DFT results

- amorphous SiO2 with 2.1 OSiMe3 and 2.1 OH per nm², C atom (in C2H4O2; bonded to 3 H and C) of reacted acetic acid (turned into C3H7O2 (with CH3 from the slab, on Si)), coverage 0.69 per nm²: r2SCAN+rVV10 (remark: one small patch, and a learned potential made the glass; the surface is metastable, as it has a lower form; other products may be lower) C–H bond length 1.09 angstrom, length of the C–C bond 1.52 angstrom, vertical distance above the highest heavy atom of the adsorbate-free surface 1.5 angstrom
- aminated m-HfO2(001) surface with bridging NH2 and bridging OH coverages of 3.8 and 3.8 nm⁻², respectively, C atom (bonded to 3 H and C) of intact adsorbed acetic acid, coverage 0.95 per nm²: r2SCAN+rVV10 (remark: the surface is metastable, as it has a lower form; at best metastable, as a reacted form is lower; a bond of the surface opens) C–H bond length 1.09 angstrom, length of the C–C bond 1.52 angstrom, vertical distance above the highest heavy atom of the adsorbate-free surface 2.0 angstrom
- Ru(0001) with one fcc-bound H atom per top-layer Ru atom, C atom (in C4H10AlO; bonded to H, O and 2 C) of reacted AlMe2(OiPr) (split into C4H10AlO (on Ru) and CH4 (with H from the slab, with no bond to the surface)), coverage 0.99 per nm²: r2SCAN+rVV10 (remark: other products may be lower) C–H bond length 1.10 angstrom, C–O bond length 1.43 angstrom, length of the C–C bond 1.52 angstrom, vertical distance above the highest heavy atom of the adsorbate-free surface 3.4 angstrom
- clean α-Al2O3(0001) surface, C atom (in CH3Zn; bonded to 3 H and Zn) of reacted ZnMe2 (split into CH3Zn (on O) and CH3 (on Al)), coverage 0.73 per nm²: r2SCAN+rVV10 (remark: other products may be lower) C–H bond length 1.09 angstrom, C–Zn bond length 1.92 angstrom, vertical distance above the highest heavy atom of the adsorbate-free surface 3.2 angstrom